Computed values

KPd2Se3 (P-3m1) was studied in DFT (r2SCAN), where its magnetization M equals 0.00 μ_B/atom.
orthorhombic OsPdAs4 (Fdd2) was studied in r2SCAN+rVV10, where its magnetization M equals 0.00 μ_B/atom.